P-doped Σ11 (113)[1-10] symmetric tilt grain boundary in fcc Ag, one segregated atom for every 0.70 nm² of boundary by RPBE (remark: the same calculation in r2SCAN missed its lab check) -> min E$_{seg}$ vs. substitutional solute in bulk Ag (E$_{seg}$ < 0: segregation favored) -0.06 eV